First-principles data

HSE run on monoclinic Ti4AsSb2Bi (P2/m) finished: calculated electronic band gap = 0.00 eV